First-principles data

Mg3CoPt12 (space group P4/mmm, #123)
functional: r2SCAN meta-GGA
ΔEf: -0.5 eV atom⁻¹

PrMnGeO5 (space group P-1)
functional: r2SCAN+U
effective mass of electrons: 2.60 m_0